{"formula": "tetragonal La2ScPt3Ga4", "sg": "P-4m2", "xc": "r2SCAN meta-GGA", "ε″ (interband, 3 eV)": 9.7, "ε″ (interband, 5 eV)": 7.7}
{"formula": "NiPdPt2", "sg": "P4/mmm", "xc": "r2SCAN meta-GGA", "site-projected magnetic moment of Ni [Bohr magnetons]": 0.97, "site-projected magnetic moment of Pd [Bohr magnetons]": 0.23, "site-projected magnetic moment of Pt [Bohr magnetons]": 0.31}
{"formula": "LaCd3P3", "sg": "P63/mmc", "xc": "r2SCAN meta-GGA", "atomic volume [Å^3/atom]": 24.4}
{"formula": "BaSr2GeO", "sg": "P4/mmm", "xc": "r2SCAN+rVV10", "R(450 nm) [%]": 37, "R(550 nm) [%]": 37, "R(633 nm) [%]": 36, "R(650 nm) [%]": 36}
{"formula": "Hf4PdCu", "sg": "Cmmm", "xc": "r2SCAN meta-GGA", "rigidity modulus [GPa]": 57.1, "Young's modulus E [GPa]": 150, "Poisson's coefficient ν": 0.31, "theoretical density [g cm⁻³]": 12.9, "hydrostatic bulk modulus [GPa]": 135, "universal anisotropy index A^U": 0.62}
{"formula": "LaY2ScS4", "sg": "P2/m", "xc": "r2SCAN meta-GGA", "absorption cross section per particle volume (C_abs/V) for a small sphere immersed in water, 400 to 700 nm [μm²/μm³]": 57, "absorption cross section per particle volume (C_abs/V) for a small sphere immersed in water, 700 to 1350 nm [μm²/μm³]": 4.8}
{"formula": "rhombohedral Fe2Ni2Ga", "sg": "R-3m", "xc": "r2SCAN meta-GGA", "absorption cross section per particle volume (C_abs/V) for a small sphere immersed in water, 400 to 700 nm [μm²/μm³]": 19, "absorption cross section per particle volume (C_abs/V) for a small sphere immersed in water, 700 to 1350 nm [μm²/μm³]": 6.5}
{"formula": "Sr2Cu2O5", "sg": "Pbam", "xc": "HSE06 hybrid DFT", "calculated direct gap Eg^dir [eV]": 0.52, "calculated Eg^SOC [eV]": 0.28, "calculated min. direct gap (incl. SOC) [eV]": 0.53}
{"formula": "tetragonal ordered NaIn0.5Al0.5S2", "sg": "I-4", "xc": "r2SCAN+rVV10", "electric field gradient Vzz at In [×10²¹ V/m²]": 5.43, "In quadrupolar asymmetry parameter ηQ": 0.00, "magnitude of e²qQ/h at the In site [MHz]": 101, "highest In NQR frequency [MHz]": 16.9, "electric field gradient Vzz at Al [×10²¹ V/m²]": 1.51, "Al quadrupolar asymmetry parameter ηQ": 0.00}
{"formula": "monoclinic Gd4Si3S12", "sg": "P21/c", "xc": "r2SCAN meta-GGA", "net spin moment [μB/atom]": 0.74}
{"formula": "trigonal La2Fe3", "sg": "P-3m1", "xc": "HSE06 hybrid DFT", "calculated Eg [eV]": 0.00}
{"formula": "monoclinic CuInTiS3", "sg": "P21/m", "xc": "r2SCAN with spin–orbit coupling", "spin-splitting energy ΔE (VB) [meV]": 0.00, "valence-band linear Rashba/Dresselhaus spin-splitting coefficient [eV Å]": 0.00, "spin-splitting energy ΔE (CB) [meV]": 0.00, "conduction-band spin-splitting constant α [eV Å]": 0.00}